CaV2Ga4 [I4/mmm], neutral V-on-Ca antisite, 28-atom cell, from the pure elements by SevenNet-l3i5 (machine-learned potential) => formation energy 1.4 eV